DFT results

Q: What does r2SCAN on HSE06 geometries give for a defect pair of Al substituting for Si and the Cu interstitial in α-quartz silicon(IV) oxide (P3_221) (charge -1, spin 1/2, about C2 symmetry, nucleus: Cu with 2 O at 2.07 Å and 1 Si at 2.30 Å, part of the defect and with the most spin) (remark: transition-metal guests' couplings missed their lab check; this charge is never the stable one; the orbital term is left out, and may be large)?
A: The ⁶³Cu anisotropic hyperfine constant b (A∥ = a + 2b) is 39.5 MHz.

Q: What does RPBE-D3//r2SCAN+rVV10 give for SiH4 adsorbed on amorphous InGaZnO4 with 6.9 OH per nm² (coverage 0.86 per nm², intact) (remark: not checked against measurements; one small patch, and a learned potential made the glass; the surface is metastable, as it has a lower form)?
A: The E_ads (negative for stable adsorption) is -0.33 eV.